DFT results

Crystal & Case & Functional & Remark & O 1s core-level binding energy shift relative to the O average in the defect-free film [eV] \\
\hline
amorphous InGaZnO4 (cooled at 270 K/ps) & O atom (neighbours Zn at 1.93 Å (which has 4 O), Zn at 2.05 Å (4 O), In at 2.18 Å (6 O), In at 2.39 Å (6 O); 2.59 Å from the defect) at an O vacancy (charge 0; the missing O was bonded to 1 In, 1 Ga and 2 Zn; nearest metals Ga at 1.5 Å, Zn at 1.8 Å, In at 2.3 Å, Zn at 2.6 Å and Ga at 3.4 Å) & r2SCAN ΔSCF & not checked against measurements; a learned potential made the glass; the structure isn't a minimum in HSE06; includes a lasting rearrangement of the glass & -0.35 \\